Calculated properties

Compound & Space group & Case & Method & Result \\
\hline
Ge5Si & C2/m & - & GLLB-SC & hole conductivity effective mass (directional harmonic mean) 0.071 m0 \\
CuMnZr6 & Cmmm & - & PBEsol & density of states within about 0.4 eV of the Fermi energy 1.044 states/eV per atom \\
Al8Ca3La & R3m & Va_Ca⁰ (next to 12 Al, 1 Ca and 3 La), supercell of 48 atoms & r2SCAN & density of states within about 0.4 eV of the Fermi energy 0.487 states/eV per atom \\
In2Li2S6Si & Cc & Li_Si⁰, 44-atom cell, μ_i = μ_i(pure element) & SevenNet-l3i5 (machine-learned potential) & defect formation enthalpy ΔH_f 2.00 eV \\